Calculated properties

Mg2In in #189, (11-21) slab
functional: DFT-r2SCAN
remark: on the MgIn side of (11−21), next to Mg
energy barrier for dissociating gaseous H2 on the surface (r²SCAN): 0.607 eV
final-state energy for H2 dissociation onto adjacent sites (r2SCAN): -0.46 eV
r2SCAN saddle-point energy for H2 dissociation: 0.61 eV

c-indium oxide, Br_{i}
functional: r2SCAN, against HSE06's band edges
donor level below the CBM: 0.44 eV
acceptor level position above Ev: 2.16 eV
min(ET − EV, EC − ET) for the deepest defect level: 1.10 eV